Simulation summary

HfCp(NMe2)3 adsorbed on bare TiN(111), ending in Ti, coverage 0.68 per nm², intact by rev-vdW-DF2 (remark: partly dissociated, with a bond stretched by over 18%; at best metastable, as a reacted form is lower in r2SCAN+rVV10) → shortest interfacial C-Ti bond, adsorbate C to substrate Ti 2.06 angstrom